Ag$_4$PdSn in C2 by DFT (r2SCAN) (remark: doubtful) => alloy formation enthalpy from the R32 parent compounds Pd$_5$Sn and Ag$_5$Sn -25.26 meV per atom